Calculated properties

PBEsol run on Ag2Cu7 [#148], (11-20) face, 4.6 Å thick film (remark: doubtful) finished: density of states within about 0.2 eV of the Fermi level = 0.314 states/eV per atom